r2SCAN run on missing O atom near the interface of an Al2SiO5 film on GaN(0001), 3.0 Å into the amorphous Al2SiO5 from interface 1, the Ga face, (0001), of GaN against Al2SiO5, total charge +1, reaction: H in the O vacancy → the vacancy + H on a nearby anion (remark: one path at one site in one model; the products have a lower arrangement; only H's modes are counted; not checked against measurements) finished: change in forward barrier height due to zero-point energy, for hydrogen = -0.066 eV, forward-barrier shift from zero-point motion with deuterium = -0.047 eV, change in reverse barrier height due to zero-point energy, H case = -0.169 eV, ZPVE correction to the reverse reaction barrier with D = -0.120 eV, ΔE_ZPE (reaction, H) = 0.103 eV, ΔZPE of reaction for D = 0.073 eV
r2SCAN ΔSCF on r2SCAN+rVV10 geometries run on α-cristobalite SiO2(101) surface carrying 4.9 Si-H per nm², O atom (in HO2; bonded to O, and to Si of the surface) of reacted O3 (split into OH (with H from the slab, on Si) and HO2 (with H from the slab, on Si)), adsorbed at a surface density of 0.61 × 10¹⁴ per cm² (remark: its lab check passed, but had no case like this; other products may be lower; less sure, as electrons probably drifted into a level that the hole pulls down) finished: O 1s binding energy (referenced to the vacuum level of the adsorbate-free surface, calibrated to one measured line) = 538.83 eV, O 1s CLS relative to the substrate component = 1.10 eV, final-state term of ΔEB(O 1s) relative to the substrate peak = 0.11 eV
rev-vdW-DF2 run on CH3CHCH2* → CH3CHCH* + H* on the Si-terminated Mo5Si3(110) surface finished: dTS(C-H), breaking bond = 1.65 angstrom, transition-state imaginary-mode wavenumber with immobile slab atoms, sign dropped = 993 cm-1, net Bader charge on the adsorbate in the activated complex = -1.51 e, ZPE correction to the forward barrier = -0.16 eV
rev-vdW-DF2 run on Al(C2H5)3* → Al(C2H5)2* + C2H5* step on Al-terminated Al3Ti(110) already holding 2.9 CH3CH(CH3)O* per nm², 1.4 nm² surface supercell (remark: this method missed its lab check on clean surfaces' barriers; an adsorbed state may be short-lived; the layer rearranges into a lower form than its reference) finished: transition-state energy relative to the adsorbed reactant = 0.25 eV
r2SCAN+rVV10 run on adsorbed O2 on bare Cu(110), molecular adsorption, coverage 0.93 nm⁻² (remark: at best metastable, as a reacted form is lower in r2SCAN+rVV10) finished: d_min(O_ads-Cu_surf) = 1.94 angstrom, largest O-O bond length change upon adsorption = 0.334 angstrom
TASK on r2SCAN geometries run on InGaZnO4 (R3m) with Zr on 4% of the In sites (4.9×10²⁰ cm⁻³), crystal with Ga and Zn in separate layers, periodic array of neutral dopants, at the undoped r2SCAN lattice, no spin-orbit coupling (remark: not checked against measurements) finished: no. of mobile electrons per dopant atom = 1
rev-vdW-DF2 run on N2 adsorbed on Al-terminated D023-ZrAl3(110) (remark: this method missed its lab check) finished: binding energy to the surface (negative if bound) = -0.76 eV, E_form using NH3 gas and H2 gas as references = 0.93 eV
HSE06 on r2SCAN geometries run on gallium zinc oxide (amorphous, 1 Ga per 1 Zn), O atom (neighbours Ga at 1.87 Å (which has 5 O), Zn at 1.93 Å (4 O), Zn at 2.00 Å (3 O); 3.2 Å from the defect) at an O vacancy (charge 0; the missing O was bonded to 1 Ga and 3 Zn; nearest metals Zn at 1.6 Å, Zn at 1.6 Å, Zn at 1.9 Å, Ga at 2.2 Å and Ga at 3.2 Å) (remark: such values missed their lab check; a learned potential made the glass) finished: NQCC C_Q for ¹⁷O = 4.78 MHz, EFG asymmetry parameter η = 0.58
DD-r2SCAN run on zinc-blende GaP (F-43m), Ag on Ga's site, net spin 3 μB at charge +1 and 2 μB at charge 0 (remark: the spin is unsure) finished: (+/0) thermodynamic transition level above the valence band edge = 0.07 eV, (+/0) thermodynamic transition level below the conduction band edge = 2.28 eV
DD-PBE0 on HSE06 geometries run on monoclinic O2Zr, complex of a gallium atom occupying a zirconium lattice site and a niobium atom occupying a zirconium lattice site, charge -1, spin 1/2, about C1 symmetry, nucleus: Zr with 7 O at 2.06 to 2.27 Å, 3.43 Å from the atom with the most spin (remark: hardly checked against measurements for such a metal; the isotropic part is numerically unsure by about 3 MHz; the isotropic part lacks core polarization) finished: ⁹¹Zr Fermi contact term A_iso = -11.8 MHz
PBEsol on HSE06 geometries run on AlN, complex of a silicon atom occupying an aluminum lattice site and a titanium atom occupying an aluminum lattice site, charge +1, spin 1/2, about C1 symmetry, nucleus: Al with 4 N at 1.87 to 1.95 Å, 3.17 Å from the atom with the most spin (remark: the sign means little, as η is near 1) finished: ²⁷Al CQ = 3.94 MHz
HSE06 run on germanium vacancy close to the Ge(001)/SiO2 interface, 0.8 Å into the Ge from interface 1, at a site bonded to 2 Ge + 2 O (remark: one site in one model; includes a wider rearrangement of the stack; the carrier is trapped on other atoms nearby; not converged with the cell's size; this method missed its lab check; includes rebonding) finished: vertical CTL (-1 → 0) referenced to the Ge VBM = -0.16 eV, relaxation energy after the vertical transition from charge -1 to 0 = 0.46 eV, configuration-coordinate difference ΔQ between the 0 and -1 charge states = 21.2 amu^½ Å
G0W0@ωB97X-D3(BJ)//ωB97X-D3(BJ) run on gaseous TaCl4(NHtBu), name: (tert-butylamido)tetrachlorotantalum (remark: not checked against measurements) finished: negative of the energy of occupied level 1 relative to vacuum, counted from the highest, degenerate levels grouped = 10.2 eV, negative of the energy of occupied level 2 relative to vacuum, counted from the highest, degenerate levels grouped = 10.7 eV, negative of the energy of occupied level 3 relative to vacuum, counted from the highest, degenerate levels grouped = 11.3 eV, negative of the energy of occupied level 4 relative to vacuum, counted from the highest, degenerate levels grouped = 11.9 eV, negative of the energy of occupied level 5 relative to vacuum, counted from the highest, degenerate levels grouped = 12.3 eV, negative of the energy of occupied level 6 relative to vacuum, counted from the highest, degenerate levels grouped = 12.5 eV
r2SCAN on r2SCAN+rVV10 geometries run on bare W(110) surface, reacted COS (split into CO (on W) and S (on W)), adsorbed at a surface density of 0.88 × 10¹⁴ per cm² (remark: other products may be lower) finished: work function after adsorption = 4.95 eV
PBEsol on HSE06 geometries run on α-Al2O3 (R-3c), Cd on Al's site, charge 0, spin 1/2, about C1 symmetry, nucleus: Al with 6 O at 1.84 to 1.97 Å, 1.89 Å from the atom with the most spin finished: ²⁷Al CQ = -2.50 MHz, atomic spin population (Voronoi partitioning) = -0.002 electrons
DD-r2SCAN run on bixbyite O3Y2, germanium atom occupying an yttrium lattice site, Y site type: 6 × O at mean 2.28 Å, spin polarization 1 μB at q = 0 and 0 μB at q = -1 (remark: one charge is never the lowest (negative U); other motions may carry the capture; one vibration describes it poorly; the host also self-traps holes; such barriers missed their lab check, and real ones can be far lower) finished: hole capture barrier from Marcus theory (initial charge state -1) = 0.80 eV
PBEsol at r2SCAN's lattice run on diamond (C), complex of a substitutional oxygen atom and a substitutional oxygen atom, -2 charge state, C_2h symmetry finished: ⟨d(O–C)⟩ over 2 neighbours of the defect's second O atom = 1.367 angstrom, ⟨d(O–C)⟩ over 2 C neighbors of one of the defect's two O atoms = 1.367 angstrom
HSE06 on r2SCAN geometries run on underdense amorphous InGaZnO4 of density 5.53 g/cm³, Ga atom (bonded to 4 O; 3.93 Å from the defect) at an O vacancy with one H 2.7 Å away (charge -1; as H on metal; the missing O was bonded to 2 In and 1 Zn; the metals nearest to the vacant site are Zn at 1.7 Å, In at 1.7 Å, In at 2.3 Å, Zn at 3.2 Å and In at 3.3 Å) (remark: such values missed their lab check; a learned potential made the glass; metals trap two of the electrons, and in HSE06 such forms are almost never as stable as charge +1) finished: ⁷¹Ga QCC (C_Q) = 15.7 MHz
PBE0-D3(BJ) on r2SCAN+rVV10 geometries run on La2Hf2O7 with an amorphous structure, reaction La-O + H2O → La-OH + H-O of one molecule with one La-O bond, for one 2.42 Å bond chosen for a low-energy transition state, attacked La bonded to 6 O, leaving O bonded to 1 Hf and 2 La at 104° and 131° to that bond (remark: barely checked against measurements; a learned potential made the glass; other bonds change too; probably about 0.2 eV too low, to judge by coupled cluster on molecules; the search is unsure in glasses with a metal; next to no barrier is left with zero-point energy; the attacked bond doesn't fully break) finished: activation energy relative to the molecule's lowest-energy state next to the bond = 0.10 eV
r2SCAN run on NW (Pm-3m, No. 221), tantalum atom occupying a tungsten lattice site, rich limits from the elemental reference phases or the onset of spontaneous vacancy formation, neglecting secondary compound phases (remark: not checked against measurements) finished: Ta impurity formation energy in the W-rich limit, referenced to bulk Ta = -1.09 eV, Ta impurity formation energy in the N-rich limit, referenced to bulk Ta = -2.05 eV
r2SCAN+rVV10 run on a shorted capacitor of tetragonal (P4mm) KNbO3 (001) between TiN(001) electrodes, 16 cation planes thick, ending in NbO2 below and KO above, rock-salt TiN strained to fit the film, started as one domain, polarized toward the top interface, polarity named as it started, planes counted from the interface that the polarization points away from (remark: not checked against measurements; the electrode is strained by up to 6.0%; the film split into two opposed domains, so its polarization and field are only means) finished: cation ⟨q_Bader⟩ in cation layer 1 = 2.64 e, cation ⟨q_Bader⟩ in cation layer 2 = 0.83 e, cation ⟨q_Bader⟩ in cation layer 3 = 2.82 e, cation ⟨q_Bader⟩ in cation layer 4 = 0.83 e, cation ⟨q_Bader⟩ in cation layer 5 = 2.82 e, cation ⟨q_Bader⟩ in cation layer 6 = 0.83 e
HISS run on missing N atom near the interface of an Al2O3 film on GaN(0001), depth 6.2 Å in the GaN, N-polar (000-1) face against Al2O3, interface 2 (remark: one site in one model; shallow levels aren't counted) finished: q(EF = E_VBM), GaN = 3 e, stable charge state at the CBM of GaN = -1 e
DD-RSH-CAM run on AlAs4In3 (P-43m, No. 215), niobium atom occupying an aluminum lattice site, alloy with an ordered atomic arrangement (remark: a charge may not be stable) finished: max. stable charge state q = 2 e
rev-vdW-DF2 run on reaction Rh(Me-amd)(CO)2* → Rh(CO)2* + Me-amd* on Rh(111) precovered with 7.6 CO per nm², 1.57 nm² cell, Me-amd: N,N'-dimethylacetamidinate (remark: this method missed its lab check on clean surfaces' barriers) finished: transition-state energy relative to the adsorbed reactant = 0.42 eV